Computed values

When an isolated Mg atom adsorbed at the B-type ledge of Pt(111) (triangular microfacet geometry) is calculated with DFT (PBEsol) (remark: the same calculation in r2SCAN+rVV10 missed its lab check on metal adatoms), the atomic adsorption energy at the ascending step edge, relative to the free atom (negative if bound) is -3.890 eV.
When the transition state of the gas-phase protolysis Ni(CH2CHCH2)Cp + CH3CH(CH3)OH → Ni(CH3CH(CH3)O)Cp + CH3CHCH2 (triplet path) is calculated with ωB97X-D3(BJ), the r(H–C) for the bond being formed is 1.41 angstrom and the Mayer bond order (MBO) of the H–C bond being formed is 0.52.
We ran r2SCAN on r2SCAN+rVV10 geometries on a C atom (bonded to 3 H and O) of intact adsorbed MeOH on hydroxyl-terminated hexagonal La2O3(0001) with a surface OH density of 10.0 nm⁻² (coverage 0.83 per nm²) (remark: one of several forms of this termination; the surface is metastable, as it has a lower form; a bond of the surface opens; a little less sure, as it converged slowly) and found that its atoms-in-molecules (AIM) charge on C with the core vacancy present and its charge counted is -0.60 e and its number of electrons gained by the adsorbate on core-hole formation from Bader analysis, which overestimates the charge transfer is 0.14.
We ran DFT (PBEsol) on a single Zr adatom on bare MgO(100) (remark: the same calculation in r2SCAN+rVV10 missed its lab check on metal adatoms; functionals disagree on its spin) and found that its adsorption energy relative to the free atom (negative = bound) is -2.246 eV.
We ran r2SCAN with HSE06 band edges on As on Ga's site in Ga3AlP4 in P-43m (an ordered alloy, in the growth that favours it most, with chemical potentials relative to the elements of 0 eV for As and -1.05 eV for Ga) (remark: not checked against measurements) and found that its defect formation energy ΔHD,q (q = +2, EF = EV) is -0.10 eV, its defect formation energy ΔHD,q (q = +1, EF = EV) is 0.62 eV, its defect formation energy ΔHD,q (q = 0, EF = EV) is 1.82 eV, its defect formation energy ΔHD,q (q = -2, EF = EV) is 6.43 eV and its ΔHf (EF = E_VBM + Eg/2) is 1.77 eV.
We ran ωB97M-V/SMD//B3LYP-D4 on Ti–O bond cleavage in Ti(OH)F2-OTi(OH)3 (a cluster model of TiO2) by HF in aqueous solution (3 further explicit waters, etchant at 1 mol/L, a path on which the metal first binds the new group) (remark: this method missed its lab check; includes the metal's uptake of water; the metal may hold too few waters; forms with a further bridge, which can be much lower, were left out) and found that its electronic energy ΔE of the prereaction complex referenced to the free reactants is -88.0 kJ/mol, its electronic energy of TS1 (Ti–F bond formation and H transfer) relative to the separated reactants is -79.6 kJ/mol, its electronic energy ΔE of the intact-bond intermediate with a new non-aqua ligand on the metal, measured from the isolated reactants is -137.0 kJ/mol and its relative electronic energy of the product complex (separated reactants set to zero) is -99.8 kJ/mol.
We ran ωB97M-V//r2SCAN+rVV10 on the reaction Zn* + F* + iPrOH(g) → Zn(OiPr)* + HF(g) at a top Zn atom (originally bonded to 5 F) on ZnF2(110) (1.65 nm² cell) (remark: not checked against measurements) and found that its energy change on ligand uptake is -0.33 eV.
We ran DFT (PBEsol) on Al_6 cluster supported on a MoTe2 monolayer (lowest form found, unreacted with the surface) (remark: the same calculation in r2SCAN+rVV10 missed its lab check) and found that its cluster binding energy per atom vs. separated adatoms on the surface (positive = bound) is 0.99 eV, its E_f/atom, referenced to the bulk metal is 1.25 eV, its cohesive energy per atom of the adsorbed cluster, including its bonding to the surface, vs. free atoms (positive = bound) is 2.56 eV, its fragmentation energy into adsorbed clusters of 4 and 2 atoms is 2.56 eV and its fragmentation energy into adsorbed clusters of 3 and 3 atoms is 3.37 eV.
We ran r2SCAN meta-GGA on lithium-doped ZnSe (F-43m) with a dopant concentration of 6.9×10²⁰ atoms/cm³ (3.12% of the zinc replaced) (periodic array of neutral dopants, at the undoped r2SCAN lattice, no spin-orbit coupling) (remark: not checked against measurements) and found that its rms hole–impurity matrix element times supercell volume at momentum transfer 0.55 Å⁻¹, 0.19 eV from the band edge is 4 eV Å³.
We ran r2SCAN+rVV10//rev-vdW-DF2 on the reaction Rh(C2H4)2(acac)* → Rh(C2H4)(acac)* + C2H4* on Rh(111) precovered with 7.6 CO per nm² (1.57 nm² cell, acac: acetylacetonate) (remark: the same calculation in rev-vdW-DF2 missed its lab check on clean surfaces' barriers; the barrier may be far too high, as the path may not begin at the reactant's lowest pose; a lower path may have been missed; any barrier to entering the layer is left out; no saddle was found on the path; the slab's lower magnetic state isn't used) and found that its apparent barrier along the proposed path, referenced to the gas-phase reactant is -1.69 eV.
When an O atom (bonded to 4 In; to 3 In without the defect; 3.67 Å from the defect) at an O vacancy holding one H (charge -1; as H on metal; the missing O was bonded to 2 In and 2 Zn; nearest metals Zn at 2.1 Å, Zn at 2.2 Å, In at 2.5 Å, In at 2.5 Å and In at 3.2 Å) in amorphous InZnO_x (In/Zn = 2/1) is calculated with HSE06 on r2SCAN geometries (remark: such values missed their lab check; a learned potential made the glass; the structure isn't a minimum in HSE06; it may ionize in a larger cell; metals trap two of the electrons, and in HSE06 such forms are almost never as stable as charge +1; includes a lasting rearrangement of the glass), the ¹⁷O quadrupolar coupling constant C_Q is 2.99 MHz.
We ran r2SCAN ΔSCF on r2SCAN+rVV10 geometries on a C atom (in C9H24N3Zr; bonded to 3 H and N; C-N 1.45 Å) of reacted Zr(NEtMe)4 (split into C9H24N3Zr (on O and Si) and C3H8N (on Si)) on dehydrated a-SiO2 surface carrying free OH groups (1.4 per nm²) alongside strained, exposed Si atoms (coverage 0.69 per nm²) (remark: not checked against measurements; one small patch, and a learned potential made the glass; the surface is metastable, as it has a lower form; other products may be lower) and found that its shift in C 1s binding energy from C bonded to 3 H and N in gas-phase Zr(NEtMe)4 (mean over 4 atoms) is -0.70 eV, its initial-state part of the C 1s shift (relative to C bonded to 3 H and N in gaseous Zr(NEtMe)4, a mean over 4 such atoms) is -0.02 eV and its final-state (screening) part of the C 1s shift (relative to C bonded to 3 H and N in gaseous Zr(NEtMe)4, a mean over 4 such atoms) is -0.68 eV.
When the conversion of [Ni(H2O)6]²⁺ to [Ni(C6H18N4)(H2O)2]²⁺ in water with uptake of one C6H18N4 and loss of 4 H2O (ligand, in any protonation state: triethylenetetramine) is calculated with PBE0-D3(BJ)/SMD//B3LYP-D4 with 12 explicit outer waters (remark: the same calculation in ωB97M-V/SMD missed its lab check; the method's mean absolute error on like measurements is 3.3 log units), the log10 of the stability constant at 25 °C is 23.1.
When the reaction HfCp2Cl2* + Si* → HfCp2Cl* + SiCl* on Si-terminated HfSi(210) (axes b < c < a) is calculated with RPBE//rev-vdW-DF2 (remark: only an estimate, as no saddle converged; the top lies below the separated reactants or products), the activation barrier with respect to the separately adsorbed reactants is 0.80 eV.
When an N(Si)2(Ga) dangling-bond defect near the interfaces of Si3N4 with the polar faces of Al0.25Ga0.75N (1.3 Å into the amorphous Si3N4 from interface 1, the metal face, (0001), of Al0.25Ga0.75N against Si3N4) is calculated with HISS (remark: one site in one model; the carrier is trapped on other atoms nearby; the same calculation in HSE06 missed its lab check), the 0/-1 CTL relative to the Al0.25Ga0.75N VBM is 1.70 eV.
We ran r2SCAN+rVV10 on SiMe4 adsorbed on bare rutile SnO2(110) (coverage 0.78 per nm², intact) and found that its d_min(C_ads-Sn_surf) is 2.83 angstrom and its largest-magnitude change in Si-C bond length on adsorption (signed) is 0.018 angstrom.
When Ru on the Si site in 4H-SiC (4H polytype, charge +1, spin 1/2, on the hexagonal site of Si, about C1 symmetry, nucleus: Si with 4 C at 1.87 to 1.91 Å, 3.11 Å from the atom with the most spin) is calculated with r2SCAN on HSE06 geometries (remark: sensitive to the k-mesh; rough, as it's sensitive to the k-mesh; the isotropic part lacks core polarization), the ²⁹Si Fermi contact term is -19.6 MHz and the anisotropic HF interaction constant b for ²⁹Si (defined by A∥ = a + 2b) is -2.59 MHz.
When an O atom (bonded to 2 Ga and 1 Zn; 3.98 Å from the defect) at interstitial H (charge -1; as a hydroxyl; nearest metals Ga at 2.3 Å, Ga at 2.4 Å, Ga at 2.6 Å, Zn at 2.7 Å and Ga at 3.1 Å) in amorphous GaZnO_x (Ga/Zn = 5/1) is calculated with HSE06 on r2SCAN geometries (remark: such values missed their lab check; a learned potential made the glass; metals trap two of the electrons), the ¹⁷O quadrupolar coupling constant C_Q is 5.61 MHz.
When diffusion of the pair of substitutional O and a vacancy on N sites along the (11-22) twin boundary in WC-type TaN is calculated with RPBE (remark: not checked against measurements), the segregation energy referenced to the identical defect in bulk TaN (negative values favor segregation) is -2.27 eV.
We ran DD-PBE0 on HSE06 geometries on vanadium on the Al site in alpha-Al2O3 (charge -1, spin 3/2, about C3 symmetry, nucleus: O with 3 Al at 1.80 to 1.92 Å and 1 V at 2.03 Å, 2.03 Å from the atom with the most spin, mean of 3 alike) and found that its ¹⁷O Fermi contact term is 1.80 MHz, its ¹⁷O dipolar hyperfine coupling T (A∥ = a_iso + 2T) is 0.79 MHz, its ¹⁷O nuclear quadrupole coupling e²Qq/h is 2.17 MHz and its net spin within the atom's Voronoi cell is 0.054 electrons.
When crystalline germanium (Fd-3m) doped to 1.4×10²¹ cm⁻³ with substitutional vanadium (3.12 atomic percent) (periodic array of neutral dopants, at the undoped r2SCAN lattice, no spin-orbit coupling, conduction band edge taken at L) is calculated with TASK on r2SCAN geometries (remark: not checked against measurements), the dopant-induced energy shift of the lowest level arising from conduction-band-edge splitting in the majority-spin channel is 0.021 eV, the spectral weight of the lowest-energy component of the split conduction band edge Ec for majority-spin electrons is 53 %, the dopant-induced energy shift of the second-lowest level arising from conduction-band-edge splitting in the majority-spin channel is 0.433 eV, the spectral weight of the second-lowest component of the split conduction band edge, spin majority is 14 %, the third-lowest conduction band edge sublevel shift on doping (majority spin) is 0.605 eV and the majority-spin spectral weight of the third-lowest split conduction-band-edge level is 12 %.
We ran r2SCAN with semicore states on a Zn atom (bonded to 4 O at 1.92 to 2.05 Å) in amorphous mixed oxide of indium, gallium and zinc in the atomic proportions 2:1:2 (defect-free, quenched sample 7) (remark: such values missed their lab check; a learned potential made the glass) and found that its ⁶⁷Zn quadrupole coupling constant (C_Q) is 25.5 MHz.
When a Hf atom (bonded to 3 N and 5 C, and to F of the surface) of intact adsorbed HfCp(NMe2)3 on fluorinated monoclinic HfO2(-111) with a surface F density of 18.3 × 10¹⁴ cm⁻² (coverage 0.76 per nm²) is calculated with HSE06 ΔSCF on r2SCAN+rVV10 geometries (remark: not checked against measurements; the surface is metastable, as it has a lower form; a bond of the surface opens; less sure for a transition metal in a compound), the ΔEB(Hf 4f7/2) vs. gas-phase CpHf[N(CH3)2]3 (Hf bonded to 3 N and 5 C) is 2.17 eV.
When the reaction Si3H8* → SiH3SiH2* + SiH3* on Si-terminated PtSi(011) (axes b < a < c) precovered with 6.3 Cl per nm² (1.58 nm² cell) is calculated with harmonic transition-state theory on rev-vdW-DF2 (remark: this method missed its lab check on clean surfaces' barriers; the surface itself rearranges), the log10 of the backward rate constant in site⁻¹ s⁻¹ at 300 °C and unit coverages is -2.2.